When O-vacancy defect near the interface of an amorphous Al₂O₃ film on amorphous InGaZn₄O₇ (layer: amorphous InGaZn₄O₇, distance from interface 2: 2.6 Å, bonded atoms: 3 In) is calculated with HSE06 (remark: one site in one model; a metastable level; the glass itself may hold the carrier; not converged with the cell's size; a lower structure may be missing; this method missed its lab check), the defect level (+2/+1) above EV of a-InGaZn₄O₇ is 2.40 eV, the Ec − E(+2/+1), amorphous InGaZn₄O₇ is 0.07 eV, the defect level (+2/+1) above EV of a-Al₂O₃ is 2.57 eV and the Ec − E(+2/+1), amorphous Al₂O₃ is 2.86 eV.

When O-vacancy defect near the interface of an amorphous HfO₂ film on amorphous InGaZn₄O₇ (at a depth of 0.9 Å in amorphous InGaZn₄O₇ from interface 2) is calculated with HISS (remark: one site in one model; the same calculation in HSE06 missed its lab check), the defect level (+1/0) above EV of a-InGaZn₄O₇ is 2.20 eV.